Task: estimate the HSE06 hybrid DFT result for a cubic HgTe(110) slab in F4̄3m (6.9 Å film).
Answer: conduction band minimum below the vacuum level 3.96 eV
Experiment gives HgTe (F-43m) an electron affinity of 5.5 eV.

Task: estimate the PW91 result for the (010) surface of ZnAs in Pbca (3.7 Å film).
Answer: conduction band minimum below the vacuum level 3.66 eV

Q: What does DFT (PBE) give for a rocksalt PbSe(110) slab (4.4 Å film)?
A: The conduction band minimum below the vacuum level is 3.18 eV.
In experiments on PbSe (Fm-3m), the electron affinity is 4.2 eV.

Q: What does DFT-LDA give for the (100) surface of monoclinic GaAlO3 in C2/m (17.7 Å film)?
A: The conduction band minimum below the vacuum level is 4.42 eV.

Q: What does LAK give for a CaMgF₄(010) slab in Cmmm (10.7 Å film)?
A: The conduction band minimum below the vacuum level is 2.39 eV.

Task: estimate the DFT (PBEsol) result for a BiS₂(001) slab in C2/m (13.2 Å film).
Answer: conduction band minimum below the vacuum level 3.86 eV

Q: What does PW91 give for a Ta₂O₅(010) slab in Cmmm (19.5 Å film)?
A: The conduction band minimum below the vacuum level is 4.54 eV.
Experiment gives Ta2O5 (phase not stated) an electron affinity of 3.3 eV.

Task: estimate the PBEsol+D3(BJ) result for a freestanding sheet of 4H-SnS₂ (2 layers).
Answer: conduction band minimum below the vacuum level 5.39 eV
Experiment gives SnS2 (P-3m1) an electron affinity of 4.16 eV (single crystal, 300 K, slight surface contamination, possible band bending, XPS and IPES).

Q: What does DFT-LDA give for a Tl₃Cl₂I(112̄0) slab in P6̄m2 (9.2 Å film)?
A: The conduction band minimum below the vacuum level is 3.16 eV.

Q: What does rev-vdW-DF2 give for a ScAl₅N₆(010) slab in C2/m (8.8 Å film)?
A: The conduction band minimum below the vacuum level is 4.01 eV.

Task: estimate the DFT-LDA result for a sheet of WMoS2Se2 in Cm (2 layers) (remark: doubtful).
Answer: conduction band minimum below the vacuum level 4.36 eV

Q: What does DFT (PBEsol) give for a rocksalt SrS(001) slab (12.0 Å film)?
A: The conduction band minimum below the vacuum level is 2.22 eV.

Task: estimate the DFT (PBE) result for a GaAlB₂N₄(010) slab in Cm (4.2 Å film).
Answer: conduction band minimum below the vacuum level 3.93 eV

Task: estimate the DFT-LDA result for a freestanding sheet of SnPtS₂Se₂ in Pm (3 layers) (remark: doubtful).
Answer: conduction band minimum below the vacuum level 5.63 eV

Task: estimate the DFT (PBEsol) result for a zincblende CuCl(110) slab in F4̄3m (13.1 Å film).
Answer: conduction band minimum below the vacuum level 4.17 eV

Q: What does r2SCAN meta-GGA give for the (010) surface of In2AlPAs2 in Imm2 (6.2 Å film)?
A: The conduction band minimum below the vacuum level is 4.41 eV.

Task: estimate the DFT (PBEsol) result for a TiSnSe₄(110) slab in Imma (7.8 Å film).
Answer: conduction band minimum below the vacuum level 5.47 eV

Task: estimate the PBE+D3(BJ) result for a sheet of delta-GaSe in P63mc (4 layers).
Answer: conduction band minimum below the vacuum level 4.11 eV
Experiment gives GaSe (phase not stated) an electron affinity of 3.35 eV.

Task: estimate the HSE06@PBE result for a c-Na₃SbS₄(001) slab (17.8 Å film).
Answer: conduction band minimum below the vacuum level 3.79 eV

Q: What does DFT-LDA give for a freestanding sheet of rhombohedral WS₂ (3 layers) (remark: doubtful)?
A: The conduction band minimum below the vacuum level is 4.27 eV.

Task: estimate the r2SCAN meta-GGA result for a cubic Na₃Bi(110) slab (16.1 Å film).
Answer: conduction band minimum below the vacuum level 3.21 eV

Task: estimate the r²SCAN+rVV10 result for a freestanding sheet of BiSb₃Te₆ in Cm (1 layer).
Answer: conduction band minimum below the vacuum level 4.18 eV

Q: What does DFT (PBE) give for a ST12 Ge(001) slab (8.8 Å film, hydrogen-capped)?
A: The conduction band minimum below the vacuum level is 3.72 eV.

Task: estimate the optB88-vdW result for a ScGaN₂(101̄0) slab in R3̄m (3.6 Å film).
Answer: conduction band minimum below the vacuum level 3.78 eV

Q: What does PBE0@PBE give for an InAl₂BP₄(112̄0) slab in P3m1 (9.4 Å film)?
A: The conduction band minimum below the vacuum level is 3.38 eV.

Task: estimate the optB88-vdW result for an In₃PAs₂(112̄0) slab in P3m1 (8.5 Å film).
Answer: conduction band minimum below the vacuum level 4.28 eV

Task: estimate the DFT (PBEsol) result for a NaBiS₂(112̄0) slab in R3̄m (8.1 Å film).
Answer: conduction band minimum below the vacuum level 2.99 eV

Task: estimate the HSE06@PBE result for a wurtzite AlN(101̄0) slab in P6₃mc (8.0 Å film).
Answer: conduction band minimum below the vacuum level 2.65 eV
As measured, AlN (wurtzite, P63mc) has an electron affinity of 1.9 eV (298 K).

Task: estimate the HSE06 hybrid DFT result for a freestanding sheet of epsilon-GaTe (2 layers) (remark: doubtful).
Answer: conduction band minimum below the vacuum level 3.68 eV

Q: What does DFT (PBEsol) give for the (11-20) surface of CdZnO2 in P3m1 (5.1 Å film)?
A: The conduction band minimum below the vacuum level is 4.71 eV.

Q: What does AM05 give for a MnZn₄Se₅(112̄0) slab in R3m (6.1 Å film)?
A: The conduction band minimum below the vacuum level is 4.32 eV.

Q: What does DFT (PBE) give for a rutile SnO₂(001) slab in P4₂/mnm (9.7 Å film)?
A: The conduction band minimum below the vacuum level is 6.03 eV.
Experimentally, SnO2 (P42/mnm) has an electron affinity of 4.3 eV.